First-principles data

HSE06 ΔSCF on r²SCAN geometries predicts that the S-S pair (S_O–S_O) in m-hafnia (charge 0, on the O site with 3 Hf at 2.04 to 2.14 Å, atom: S with 5 Hf at 2.39 to 3.25 Å, 7 O at 2.72 to 3.02 Å and 1 S at 2.92 Å, part of the defect) (remark: such values missed their lab check, which had only other elements) has a S 2p binding energy minus that of sulfur substituting for oxygen in charge state 0 of 0.09 eV. r²SCAN ΔSCF predicts that the S-Li pair (S_O–Li_i) in beta-gallium(III) oxide (charge +1, on the O site with 3 Ga at 1.84 to 1.94 Å, atom: S with 3 Ga at 2.17 to 2.29 Å and 1 O at 2.81 Å, part of the defect) (remark: such values missed their lab check, which had only other elements) has a S 2p binding energy minus that of sulfur substituting for oxygen in charge state 0 of 0.34 eV, an initial-state contribution to the S 2p core-level shift relative to substitutional S on the O site in charge state 0 of 0.34 eV and a S 2p XPS shift due to final-state effects (referenced to sulfur substituting for oxygen in the 0 charge state) of 0.00 eV.